Computed values

non-crystalline In–Ga–Zn oxide with [In]:[Ga]:[Zn] = 5:1:3, O atom (bonded to 1 In and 3 Zn; 3.11 Å from the defect) at an O vacancy (charge +2; the missing O was bonded to 2 In and 2 Zn; nearest metals In at 2.1 Å, Zn at 2.2 Å, In at 2.6 Å, Zn at 2.8 Å and In at 3.4 Å)
functional: DFT (r2SCAN)
remark: not checked against measurements; a learned potential made the glass; without the cell's charged background, about 0.2 eV higher per unit of positive charge; with the core hole its sign may differ
O 1s binding energy shift in the initial-state approximation, relative to the O mean in the pristine film: 0.43 eV
O 1s binding energy shift without final-state effects, relative to the same atom in the absence of the defect: 0.59 eV

manganese occupying aluminum sites at a Σ7 (321)/[-111] symmetrical tilt boundary in NiAl with the CsCl structure, solute coverage of 3.26 nm⁻²
functional: r2SCAN + Landauer transport
remark: this method missed its lab check on pure metals' clean boundaries; the functionals differ widely on the added resistance; what a magnetic solute adds depends strongly on the functional; may not be converged
spin-up resistance-area product: 1.25 fΩ m²
RA_↓: 1.95 fΩ m²

corundum (aluminum oxide), Y at the Al position next to an Al vacancy, spin-1/2 center with charge 0 and roughly C1 symmetry
functional: r2SCAN on HSE06 geometries
remark: a lower, rearranged state exists
total spin population on the Al atoms: -0.02 electrons
total spin population on the O atoms: 1.02 electrons
total spin population on the Y atoms: 0.00 electrons

IGZO (P2/m, no. 10), W at the In position next to a Ga vacancy, ordered cation arrangement, at the In site with 6 O nearest neighbours, mean distance 2.19 Å, net magnetization 0 μB in charge state 0 and 1 μB in charge state -1, metastable structure in charge state 0
functional: DFT (r2SCAN)
remark: the same atoms are lower as another defect; one charge would lose its carrier to a band; from an extrapolated curve; such values missed their lab check
lattice relaxation energy in charge state -1, starting from the relaxed structure of charge state 0: 0.90 eV
Huang–Rhys factor for lattice relaxation after the charge-state change 0 → -1, evaluated in charge state -1: 38

diamond cubic silicon (Fd-3m, no. 227), substitutional In impurity next to an interstitial Cr atom, charge 0, spin 5/2, about C3v symmetry, nucleus: Si with 4 Si at 2.35 to 2.36 Å, 4.52 Å from the atom with the most spin, mean of 3 alike
functional: hybrid DFT (HSE06)
remark: the isotropic part lacks core polarization
A_iso(²⁹Si): -2.95 MHz
²⁹Si anisotropic HFCC A_aniso (A∥ = A_iso + 2A_aniso): -0.20 MHz

clean Ru(0001) surface, band of the symmetric Ru-Si stretch of Si bonded to three Ru (one mode per cell) at the reacting site after the step SiH2Cl* → SiH2* + Cl* (earlier: SiH2Cl2 dissociates at its bond to Cl), 1.0 nm² per periodic cell
functional: rev-vdW-DF2
remark: such values missed their lab check in r2SCAN+rVV10; two H had left the Si atom beforehand, which the equation doesn't show; the product may have lower forms
harmonic normal-mode frequency: 366 1/cm

combined attack of HF and H3O⁺ on a SiF3-NHCH3 cluster representing SiCN with Si–N bond rupture in aqueous medium, with 3 extra water molecules treated explicitly, 1 mol L⁻¹ preassembled etchant, via an associative pathway
functional: ωB97M-V/C-PCM//B3LYP-D4
remark: this method missed its lab check; ωB97M-V's Si-N barriers are far below those from measured etch rates
maximum Gibbs energy rise from the reactants or any minimum to a later transition state at 25 °C: 77.9 kJ/mol
log10(k_Eyring/s⁻¹) per bond at 25 °C with 1 mol/L pre-associated etchant: -0.9

decomposition of adsorbed MoBr3 to adsorbed MoBr2 and adsorbed Br on the silicon-terminated (10-11) face of hexagonal MoSi2
functional: harmonic transition-state theory on r2SCAN+rVV10//rev-vdW-DF2
remark: the same calculation in rev-vdW-DF2 missed its lab check on barriers; the surface itself rearranges
log10(kf/s⁻¹) at 200 °C: 8.6
log10(kf/s⁻¹) at 300 °C: 9.3
log10(kf/s⁻¹) at 400 °C: 9.8
log10 of the reverse reaction rate per site in s⁻¹ at unit coverages and 300 °C: 3.9

amorphous HfO2 on amorphous In2O3, O atom (bonded to 1 H at 0.97 Å and 2 In at 2.11 to 2.20 Å; bonded to the added H; 3.0 Å into the amorphous In2O3 from the interface) at an In vacancy with added 3 H (charge 0; 3.4 Å into the amorphous In2O3 from the interface) in a stack
functional: r2SCAN ΔSCF on HSE06 geometries
remark: atoms' shifts narrowly missed their lab check; one small model of the interface; includes a wider rearrangement of the stack
O 1s binding energy shift with respect to the same atom without the defect: 1.96 eV

HfO2/SiO2 bilayer on (001) silicon, O atom (bonded to 3 Hf at 2.02 to 2.25 Å; 2.3 Å from the defect's centre; 3.3 Å into the amorphous HfO2 from the SiO2/HfO2 interface nearest the channel's upper face) at an O vacancy (charge +2; 2.7 Å into the amorphous HfO2 from the SiO2/HfO2 interface nearest the channel's upper face) in a stack
functional: r2SCAN ΔSCF on HSE06 geometries
remark: atoms' shifts narrowly missed their lab check; one small model of the interface; a final state kept from drawing electrons into an empty level
O 1s binding energy shift with respect to the same atom without the defect: 0.77 eV

gas-phase abstraction Rh(acac)3 + CH3 → Rh(CH3C(O)CHC(CH2)O)(acac)2 + CH4, acac: acetylacetonate
functional: PW6B95-D3(BJ)//ωB97X-D3(BJ)
remark: the same calculation in ωB97M-V missed its lab check on activation energies
enthalpy of activation at 298 K (doublet pathway, from separated reactants): 26.7 kJ/mol

amorphous ternary oxide containing indium and gallium in a mole ratio of 1 to 5, 12 O atoms (those within 4 Å of the defect) at interstitial H (charge -1; as H on metal; nearest metals Ga at 1.6 Å, Ga at 2.9 Å, In at 3.4 Å, In at 3.4 Å and Ga at 3.5 Å)
functional: DFT (r2SCAN)
remark: not checked against measurements; a learned potential made the glass; usually not the lowest form at this charge; without the cell's charged background, about 0.2 eV higher per unit of positive charge
initial-state contribution to the mean oxygen 1s binding-energy shift from the same atoms in the absence of the defect: -0.03 eV

h-BN (P63/mmc), Al on B's site next to B on N's site, at the measured lattice, charge 0, atom: N with 2 B at 1.42 to 1.43 Å and 1 Al at 1.80 Å, 1.8 Å from the defect
functional: PBEsol ΔSCF on r2SCAN geometries
remark: such values missed their lab check
N 1s core-level shift relative to the perfect crystal: -1.09 eV

amorphous indium scandium oxide (In:Sc = 5:1 in atomic ratio) with interstitial hydrogen, total charge -1, hydroxyl with metal–O distances 2.17 Å (In), 2.18 Å (Sc), 2.57 Å (In), H lying 1.79 Å from the nearest other O
functional: DFT (r2SCAN)
remark: a learned potential made the glass; this method's wavenumbers just missed their lab check
ν_O-H (harmonic): 3432 1/cm
O-H bond length: 0.978 Å
Bader charge of H: 0.58 e

LiF(100), reaction Li(DME)* + F* → Li vacancy + LiF(DME)(g) (DME = 1,2-dimethoxyethane) at a top Li atom (originally bonded to 5 F), 1.18 nm² slab cell
functional: ωB97M-V//r2SCAN+rVV10
remark: not checked against measurements
etch product desorption energy: 3.51 eV

bimolecular gas-phase exchange TiH3F + SiH4 → TiH4 + SiH3F
functional: ωB97M-V//ωB97X-D3(BJ)
transmission coefficient κ (Eckart tunneling, highest TS, 100 °C): 1
transmission coefficient κ (Eckart tunneling, highest TS, 200 °C): 1
transmission coefficient κ (Eckart tunneling, highest TS, 300 °C): 1
transmission coefficient κ (Eckart tunneling, highest TS, 400 °C): 1

alpha-quartz silicon dioxide, Hg at the Si position, charge -1, spin 1/2, about C2 symmetry, nucleus: O with 2 Si at 1.60 to 1.63 Å, 4.66 Å from the atom with the most spin, mean of 2 alike
functional: r2SCAN on HSE06 geometries
remark: in a test radical the isotropic part was over 25% off the all-electron value
¹⁷O isotropic hyperfine coupling constant: -8.76 MHz
¹⁷O anisotropic hfi parameter (A∥ − a)/2: -2.28 MHz

atomic Si adsorbed on Si-terminated Mo3Si(110) precovered with 11.8 O per nm², 1.35 nm² cell
functional: rev-vdW-DF2
remark: this method missed its lab check on clean surfaces; the surface itself rearranges; the layer rearranges into a higher form than its reference, and a lower one may exist; the layer has a lower arrangement that the search missed
formation energy relative to SiH4(g) and H2(g): 0.05 eV
E_ads − E_ads(clean surface), positive if weaker: 0.63 eV

Ni monomer at an A step (square microfacet) on Pd(111)
functional: transition-state theory on PBEsol
remark: the same calculation in r2SCAN+rVV10 missed its lab check on barriers; the prefactor is assumed, and may be tenfold off
exchange rate per path for step descent at 25 °C: 1.2e+07 s⁻¹
exchange rate per path for step descent at 100 °C: 1.4e+08 s⁻¹
exchange rate per path for step descent at 250 °C: 2.4e+09 s⁻¹
exchange rate per path for step descent at 400 °C: 1.2e+10 s⁻¹

rutile stannic oxide, Ni at the Sn position, charge -1, spin 3/2, about D2h symmetry, nucleus: Sn with 6 O at 2.03 to 2.09 Å, 3.68 Å from the atom with the most spin, mean of 4 alike
functional: DD-PBE0 on HSE06 geometries
remark: the ground state is unsure; the isotropic part lacks core polarization
isotropic component of the tin-119 hyperfine tensor: -2.15 MHz
anisotropic ¹¹⁹Sn hyperfine coupling constant b (A∥ = a + 2b): -1.71 MHz

monoclinic HfO2 (P21/c), N on O's site, threefold O site, charge +4, 1 unpaired electron, N relaxed off the site, like an interstitial beside a vacancy, no free-carrier scattering, 1e20 defects/cm³, axes a < b < c
functional: PBEsol (partly with r2SCAN force constants) + T-matrix and Boltzmann transport
remark: the same calculation in r2SCAN missed its lab check on dopants that give free carriers; the defect's scattering is probably a little low; leaves out scattering by the defect's spin or reorientation; the host's anharmonic force constants fit less well than usual
κph (∥ a, 300 K): 9.48 W/m-K
κL along b at 300 K: 10.7 W/m-K
lattice thermal conductivity perpendicular to the ab plane at 300 K: 8.41 W/m-K

silicon carbodiimide nitride (Aea2, no. 41), Ca at the Si position
functional: DD-RSH-CAM
0–0 transition energy for electron capture starting from charge state -1: 4.79 eV
structural relaxation energy after a defect of charge -1 captures an electron: 1.29 eV
average vibrational quantum for electron capture by a centre of charge -1: 97 meV
classical barrier for nonradiative electron capture in the -1 charge state: 2.35 eV
photoluminescence peak energy for radiative recombination of a conduction-band electron with the defect in charge state -1: 3.49 eV
spectral width of the emission at T = 300 K (e⁻ capture, initial q = -1): 0.85 eV

wurtzite aluminum nitride, Sc at the Al position next to a N self-interstitial, charge +1, spin 1, about Cs symmetry, nucleus: Al with 4 N at 1.84 to 1.91 Å, 2.6 Å from the atom with the most spin, mean of 2 alike
functional: hybrid DFT (HSE06)
²⁷Al CQ: 13.6 MHz
EFG asymmetry (Vxx − Vyy)/Vzz: 0.32
spin density integrated over the atom's Voronoi cell: 0.032 electrons
s-orbital spin population in the atom's PAW sphere: 0.006 electrons
atomic p spin population ρp (PAW sphere): 0.015 electrons
d-orbital spin population in the atom's PAW sphere: 0.010 electrons

InAlP2 (P-4m2), Ta on In's site
functional: hybrid DFT (HSE06)
remark: spin-orbit coupling matters here, and is left out; less sure for a partly filled d or f shell; a charge may not be stable
acceptor level (-/0) above Ev: 2.27 eV
acceptor level (-/0) below Ec: 0.00 eV